DD-PBE0 on HSE06 geometries gives a vacancy of Ti in tetragonal SrTiO3 [I4/mcm] (charge -3, spin 1/2, about C1 symmetry, nucleus: Sr with 12 O at 2.44 to 2.97 Å, 2.44 Å from the atom with the most spin, mean of 2 alike) (remark: this charge is never the stable one; some of the distortion may be the host's own; the isotropic part lacks core polarization) an isotropic ⁸⁷Sr hyperfine coupling constant of 3.15 MHz and a b(⁸⁷Sr) (hyperfine convention A∥ = a + 2b) of -0.26 MHz.